| Compound | Space group | Case | Functional | Result |
|---|---|---|---|---|
| CsLi2BaBr5 | P4/mmm | Rb incorporated on the Ba sublattice (Rb_Ba), 1 in 4 | DFT (PBEsol) | lattice constant a 5.221 Å; lattice constant c 10.14 Å; mean distance from the doped site to its 8 nearest neighbours 3.394 Å; change in volume per atom 0.534 % |
| CrFe3Sb4 | P-3m1 | (10-10) surface, 3.4 Å film | r2SCAN meta-GGA | work function 4.6 eV |
| PbHgSn2Se4 | Cccm | - | r2SCAN meta-GGA | density of states within about 0.4 eV of the Fermi level 0.273 states/eV per atom |
| SnSi2 | Pm | neutral Si vacancy (V_Si) (site 3 of 8), 24-atom cell | r2SCAN meta-GGA | mean outward shift of the defect site's first shell of neighbours -0.131 Å; largest shift of a host atom 0.420 Å |